First-principles data

Within AM05, In4Bi3LaO12 (Pm) (remark: doubtful: it includes the strain energy of another functional's geometry) is found to have an excess enthalpy over a mechanical mixture of Pnma LaInO3 and Pnma BiInO3 of 1.618 meV atom⁻¹.